Computed values

O2 Pu2 S1 (P-3m1, no. 164) was studied in MACE-MPA-0 (machine-learned potential) (remark: without LO-TO splitting), where its highest-frequency Γ mode without LO–TO splitting equals 350 cm^-1.
Within PET-OMat-S (machine-learned potential), the Mn-Fe-Pt-Co compound MnFe3PtCo (Pmm2, no. 25) (remark: without LO-TO splitting) is found to have a highest-frequency Γ mode without LO–TO splitting of 245 cm^-1.
Within GGA-PBEsol, the hafnium molybdenum silicide Hf6MoSi (Pm-3, no. 200) (remark: without LO-TO splitting) is found to have a highest-frequency Γ mode without LO–TO splitting of 210 cm^-1.
Within PET-OMat-S (machine-learned potential), Cd1 Mg4 S2 Se3 (I-4m2, no. 119) (remark: without LO-TO splitting) is found to have a highest-frequency Γ mode without LO–TO splitting of 363 cm^-1.